Pt$_{2}$MnSc (space group #139) (using the TiMnPt$_{2}$ cell parameters) was studied in AM05, where its calculated energy gap equals 0.0 eV. Within HISS, InAg$_{2}$Ni (space group #139) (using the AuAg$_{2}$In cell parameters) (remark: doubtful; without LO-TO splitting) is found to have a highest Γ-point phonon frequency of 136 cm^-1. Within OFR2, InAuNi (space group #74) is found to have an enthalpy of formation of -0.2 eV atom⁻¹. HfSn3O8 (space group P-4m2) (-1.5% uniaxial strain along [001]) was studied in r2SCAN meta-GGA, where its average transverse strain equals 0.466 %. Within vdW-DF-cx, post-perovskite magnesium metagermanate (space group #63) (+2% biaxial strain parallel to (010), zero out-of-plane strain) is found to have an elastic strain energy of 9.829 meV/atom and a half-trace of the in-plane stress tensor (compression negative) of 8.617 GPa. BeRb$_{2}$O$_{2}$ (space group #139) was studied in BEEF-vdW (remark: without LO-TO splitting), where its highest Γ-point phonon frequency equals 1392 cm^-1. Within WC, Cu$_{2}$SrO$_{3}$ (space group #65) is found to have a density of states N(E) averaged over approximately E$_{F}$ ± 0.2 eV of 0.311 states/eV per atom. IrBa (space group #166) was studied in BEEF-vdW, where its ρ × λ parallel to the c axis equals 97.29 10⁻¹⁶ Ω m². Within r2SCAN meta-GGA, SrGe$_{2}$Br$_{5}$Cl (space group #8) is found to have a hole effective mass (harmonic mean over directions) of 1.681 m_0. Within TM, CaSiAs$_{2}$ (space group #122) is found to have an enthalpy of formation of -0.6 eV atom⁻¹. Zr5Cd (space group P4/mmm) was studied in DFT (PBEsol) (remark: doubtful), where its Drude plasma frequency for light polarized along c equals 3.311 eV. Within PET-MAD-S 1.6 (machine-learned potential), GaSr$_{2}$Ge (space group #38) is found to have a volume per atom of 30 Å3/atom.